rutile titanium(IV) oxide, titanium-site gallium (GaTi), charge 0, spin 1/2, about C1 symmetry, nucleus: O with 3 Ti at 1.92 to 2.04 Å, 2.74 Å from the atom with the most spin, mean of 2 alike by HSE06 hybrid DFT → oxygen-17 hyperfine interaction tensor eigenvalue closest to zero 0.28 MHz, principal component of A(¹⁷O) with the second-largest magnitude 0.37 MHz, principal component of A(¹⁷O) with the largest absolute value -10.4 MHz, core-polarization contribution to the ¹⁷O isotropic hyperfine coupling constant 2.87 MHz
monoclinic HfO2 (P21/c), interstitial Ni, charge +3, spin 1/2, about C1 symmetry, nucleus: O with 1 Ni at 1.83 Å and 3 Hf at 2.19 to 2.28 Å, 1.83 Å from the atom with the most spin by HSE06 hybrid DFT → oxygen-17 hyperfine interaction tensor eigenvalue closest to zero 2.70 MHz, principal component of A(¹⁷O) with the second-largest magnitude -7.05 MHz, principal component of A(¹⁷O) with the largest absolute value -7.21 MHz, core-polarization contribution to the ¹⁷O isotropic hyperfine coupling constant -4.42 MHz
alpha-quartz SiO2 (P3221), C on Si's site next to interstitial O, charge +1, spin 1/2, about C1 symmetry, nucleus: O with 1 O at 1.33 Å and 1 Si at 1.71 Å, 1.33 Å from the atom with the most spin by HSE06 hybrid DFT → oxygen-17 hyperfine interaction tensor eigenvalue closest to zero 21.2 MHz, principal component of A(¹⁷O) with the second-largest magnitude 25.2 MHz, principal component of A(¹⁷O) with the largest absolute value -123 MHz, core-polarization contribution to the ¹⁷O isotropic hyperfine coupling constant 37.6 MHz
cubic MgO (magnesium monoxide) (Fm3̄m, no. 225), complex of a magnesium vacancy defect and a magnesium vacancy defect (VMg–VMg), charge -2, spin 1, about D2h symmetry, nucleus: O with 5 Mg at 2.01 to 2.06 Å, 3.16 Å from the atom with the most spin, mean of 4 alike by HSE06 hybrid DFT → oxygen-17 hyperfine interaction tensor eigenvalue closest to zero -0.37 MHz, principal component of A(¹⁷O) with the second-largest magnitude 0.61 MHz, principal component of A(¹⁷O) with the largest absolute value -5.70 MHz, core-polarization contribution to the ¹⁷O isotropic hyperfine coupling constant 1.84 MHz
monoclinic InGaZnO₄ (indium gallium zinc oxide) (P2/m, no. 10), indium vacancy defect (VIn), Ga and Zn ordered in rows, charge 0, spin 1/2, on the In site with 6 O at a mean 2.19 Å, about C1 symmetry, nucleus: O with 1 O at 1.31 Å, 1 Zn at 2.22 Å and 1 In at 2.39 Å, 1.31 Å from the atom with the most spin by HSE06 hybrid DFT (remark: the state is in doubt) → oxygen-17 hyperfine interaction tensor eigenvalue closest to zero 32.9 MHz, principal component of A(¹⁷O) with the second-largest magnitude 37.7 MHz, principal component of A(¹⁷O) with the largest absolute value -212 MHz, core-polarization contribution to the ¹⁷O isotropic hyperfine coupling constant 68.3 MHz
ZrSiO4 (I41/amd), vacancy of O, charge -1, spin 1/2, about Cs symmetry, nucleus: O with 1 Si at 1.68 Å and 2 Zr at 2.16 to 2.21 Å, 4.36 Å from the atom with the most spin by HSE06 hybrid DFT → oxygen-17 hyperfine interaction tensor eigenvalue closest to zero 2.05 MHz, principal component of A(¹⁷O) with the second-largest magnitude 2.75 MHz, principal component of A(¹⁷O) with the largest absolute value 3.54 MHz, core-polarization contribution to the ¹⁷O isotropic hyperfine coupling constant -0.17 MHz
monoclinic ordered Hf₀.₅Zr₀.₅O₂ (Pc, no. 7), oxygen interstitial (Oᵢ), polar orthorhombic phase, Hf and Zr in alternate (001) planes, charge +1, spin 1/2, about C1 symmetry, nucleus: O with 2 Hf at 2.06 to 2.16 Å and 1 Zr at 2.14 Å, 2.54 Å from the atom with the most spin by HSE06 hybrid DFT (remark: this charge is never the stable one) → oxygen-17 hyperfine interaction tensor eigenvalue closest to zero -2.56 MHz, principal component of A(¹⁷O) with the second-largest magnitude -2.71 MHz, principal component of A(¹⁷O) with the largest absolute value -20.6 MHz, core-polarization contribution to the ¹⁷O isotropic hyperfine coupling constant 4.83 MHz
corundum (aluminum(III) oxide), complex of the hydrogen interstitial and aluminum-site magnesium (Hᵢ–Mg_Al), charge +2, spin 1, about C1 symmetry, nucleus: O with 3 Al at 1.88 to 2.00 Å, 2.72 Å from the atom with the most spin by HSE06 hybrid DFT → oxygen-17 hyperfine interaction tensor eigenvalue closest to zero 33.5 MHz, principal component of A(¹⁷O) with the second-largest magnitude 34.2 MHz, principal component of A(¹⁷O) with the largest absolute value -146 MHz, core-polarization contribution to the ¹⁷O isotropic hyperfine coupling constant 50.5 MHz
wurtzite zinc monoxide, oxygen-site carbon (CO), charge +1, spin 3/2, about C3v symmetry, nucleus: O with 4 Zn at 1.93 to 2.00 Å, 3.22 Å from the atom with the most spin, mean of 9 alike by HSE06 hybrid DFT (remark: this charge is never the stable one) → oxygen-17 hyperfine interaction tensor eigenvalue closest to zero -0.84 MHz, principal component of A(¹⁷O) with the second-largest magnitude -0.92 MHz, principal component of A(¹⁷O) with the largest absolute value -8.76 MHz, core-polarization contribution to the ¹⁷O isotropic hyperfine coupling constant 2.03 MHz
monoclinic ZrO2 (P21/c), interstitial H, charge 0, spin 1/2, about C1 symmetry, nucleus: O with 4 Zr at 2.15 to 2.26 Å, 3.88 Å from the atom with the most spin by HSE06 hybrid DFT (remark: this charge is never the stable one) → oxygen-17 hyperfine interaction tensor eigenvalue closest to zero 1.91 MHz, principal component of A(¹⁷O) with the second-largest magnitude 2.14 MHz, principal component of A(¹⁷O) with the largest absolute value -6.47 MHz, core-polarization contribution to the ¹⁷O isotropic hyperfine coupling constant 1.75 MHz
HfSiO4 (I41/amd), Al on Si's site, charge +1, spin 1, about C2 symmetry, nucleus: O with 1 Si at 1.63 Å and 2 Hf at 2.13 to 2.27 Å, 2.79 Å from the atom with the most spin, mean of 2 alike by HSE06 hybrid DFT (remark: a lower, rearranged state exists) → oxygen-17 hyperfine interaction tensor eigenvalue closest to zero 0.73 MHz, principal component of A(¹⁷O) with the second-largest magnitude 0.92 MHz, principal component of A(¹⁷O) with the largest absolute value -5.79 MHz, core-polarization contribution to the ¹⁷O isotropic hyperfine coupling constant 1.67 MHz
α-quartz germanium(IV) oxide (P3₁21, no. 152), oxygen-site fluorine (FO), charge 0, spin 1/2, about C1 symmetry, nucleus: O with 2 Ge at 1.74 to 1.78 Å, 1.78 Å from the atom with the most spin by HSE06 hybrid DFT (remark: this charge is never the stable one) → oxygen-17 hyperfine interaction tensor eigenvalue closest to zero -38.2 MHz, principal component of A(¹⁷O) with the second-largest magnitude -39.6 MHz, principal component of A(¹⁷O) with the largest absolute value -97.9 MHz, core-polarization contribution to the ¹⁷O isotropic hyperfine coupling constant 15.6 MHz
β-gallium sesquioxide (C2/m, no. 12), oxygen-site arsenic (AsO), charge +2, spin 1/2, on the O site with 3 Ga at a mean 1.91 Å, about C1 symmetry, nucleus: O with 1 As at 1.83 Å and 2 Ga at 1.93 to 2.13 Å, 1.83 Å from the atom with the most spin by HSE06 hybrid DFT (remark: this charge is never the stable one) → oxygen-17 hyperfine interaction tensor eigenvalue closest to zero 2.33 MHz, principal component of A(¹⁷O) with the second-largest magnitude 5.33 MHz, principal component of A(¹⁷O) with the largest absolute value -25.8 MHz, core-polarization contribution to the ¹⁷O isotropic hyperfine coupling constant 6.67 MHz
cassiterite (tin(IV) oxide), complex of a tin vacancy defect and oxygen-site fluorine (VSn–FO), charge -2, spin 1/2, about C1 symmetry, nucleus: O with 3 Sn at 2.07 to 2.08 Å, 2.63 Å from the atom with the most spin by HSE06 hybrid DFT → oxygen-17 hyperfine interaction tensor eigenvalue closest to zero -1.09 MHz, principal component of A(¹⁷O) with the second-largest magnitude -1.76 MHz, principal component of A(¹⁷O) with the largest absolute value -35.6 MHz, core-polarization contribution to the ¹⁷O isotropic hyperfine coupling constant 9.27 MHz
bixbyite diindium trioxide (Ia3̄, no. 206), complex of indium-site magnesium and oxygen-site fluorine (MgIn–FO), charge +1, spin 1/2, on the In site with 6 O at a mean 2.18 Å, about C1 symmetry, nucleus: O with 2 In at 2.19 to 2.29 Å and 1 Mg at 2.22 Å, with the most spin by HSE06 hybrid DFT → oxygen-17 hyperfine interaction tensor eigenvalue closest to zero 75.4 MHz, principal component of A(¹⁷O) with the second-largest magnitude 77.1 MHz, principal component of A(¹⁷O) with the largest absolute value -283 MHz, core-polarization contribution to the ¹⁷O isotropic hyperfine coupling constant 103 MHz
β-Si3N4 (P63/m), O on N's site next to interstitial O, charge 0, spin 1/2, on the N site with 3 Si at a mean 1.73 Å, about Cs symmetry, nucleus: O with 2 Si at 1.65 Å, part of the defect, 4.56 Å from the atom with the most spin by HSE06 hybrid DFT → oxygen-17 hyperfine interaction tensor eigenvalue closest to zero 0.06 MHz, principal component of A(¹⁷O) with the second-largest magnitude 0.12 MHz, principal component of A(¹⁷O) with the largest absolute value -0.27 MHz, core-polarization contribution to the ¹⁷O isotropic hyperfine coupling constant 0.02 MHz